SrNb2O6 (Pbcn) by r2SCAN => density 5.060 g/cm³, mean distance to the nearest neighbour 1.927 Å, lattice constant a 15.45 Å, lattice constant b 5.924 Å, lattice constant c 5.299 Å, mean distance from the Sr site to its 6 nearest neighbours 2.525 Å; vs measured: SrNb2O6 (monoclinic, P21/c): density = 5.11 g/cm³ (298 K)
full-Heusler ZrCo2Ga (Fm-3m), +2% biaxial strain in the (001) plane by PBEsol => density 8.514 g/cm³, mean distance to the nearest neighbour 2.605 Å, shortest distance from Co to its first shell of neighbours 2.605 Å, longest distance from Co to its first shell of neighbours 2.605 Å, strain normal to the (001) plane -2.089 %